Computed values

Q: What does DFT-PBEsol give for the band of the Si-H stretch of SiH bonded to three C (one mode per cell) at the reacting site before the step SiH2(g) + H* → SiH3* (at a surface Si atom at a step's edge; with very narrow terraces) on 4H-SiC(000-1) with bilayer steps and hydrogen termination (2.6 nm² cell)?
A: The average bond length for the stretching mode is 1.512 angstrom.